DFT results

Q: What does PBEsol give for LiBaScP2 (space group I-4m2) (remark: without LO-TO splitting)?
A: The highest-frequency Γ mode without LO–TO splitting is 432 cm^-1.

Task: estimate the LDA result for C54 titanium digermanide (space group Fddd) (remark: without LO-TO splitting).
Answer: highest-frequency Γ mode without LO–TO splitting 324 cm^-1

Q: What does SCAN+rVV10 give for TaW3Mo4 (space group Pmmm)?
A: The volume per atom is 15.7 Å³/atom.

Task: estimate the r2SCAN result for Cu2HgPbS4 (space group I-42m) (+2% biaxial strain in the (001) plane).
Answer: N(E) within ~0.2 eV of E_F 0.246 states/eV per atom, strain energy 3.066 meV/atom and mean in-plane stress (negative in compression) 1.097 GPa